Computed values

r²SCAN-D4/SMD//B3LYP-D4 gives Si–Si bond cleavage in SiH(SiH3)(OH)-SiH3 (a cluster model of silicon) via acid hydrolysis with aqueous H3O⁺ (3 extra explicit H2O, [etchant] = 1 M, direct, adduct-free alternative to the lowest pathway found) (remark: this method missed its lab check; probably too high, as the hydronium must stay beside the bond) a Gibbs energy barrier at 25 °C (largest rise from the reactants or any minimum reached first) of 153.3 kJ/mol. r²SCAN+rVV10 gives atomic H adsorbed on fluorinated bixbyite In2O3(111), with 10.1 F per nm² (adsorbate density 0.56 nm^-2) (remark: not checked against measurements; a self-trapped state could be lower; the gap nearly closes, so it's sensitive to the cell and method; one of several forms of this termination) an adsorption energy (negative if bound) of -3.15 eV and an adsorption energy (against half a free H2 molecule) of -0.81 eV. transition-state theory on HSE06-D3(BJ)//r²SCAN+rVV10 gives the reaction O-[C4H12NSi]* + Mo(NtBu)2(NMe2)2 → O-Mo(NtBu)2(NMe2)* + [C4H12NSi]NMe2 (Mo(NtBu)2(NMe2)2 = bis(tert-butylimido)bis(dimethylamido)molybdenum) at a full inhibitor layer of bis(dimethylamino)dimethylsilane (bound by SiMe2(NMe2)2 + H* → SiC4H12N* + C2H7N; 2.1 per nm²) on non-crystalline SiO2 with 4.1 surface OH groups per square nanometer (surface cell area 1.45 nm², p = 10 Pa) (remark: not checked against measurements; from a constrained structure, not a true saddle; one patch of a glass that a learned potential made; the slab has a lower form; with estimated vibrations) a log10 of the net rate per site in s⁻¹, ignoring competing reactions (150 °C) of -25.9, a log10 of the net rate per site in s⁻¹, ignoring competing reactions (250 °C) of -22.5 and a log10 of the net rate per site in s⁻¹, ignoring competing reactions (350 °C) of -20.1. ωB97M-V//PBE0-D3(BJ) gives the gas-phase reaction PH2(NHMe) → PH3 + HN=CH2 (remark: not checked against measurements) a reaction enthalpy at 298 K of 93.0 kJ/mol, a Gibbs energy of reaction at 298 K and 1 bar of 50 kJ/mol, a Gibbs energy of reaction at 500 K and 1 bar of 21 kJ/mol and a Gibbs energy of reaction at 700 K and 1 bar of -7 kJ/mol.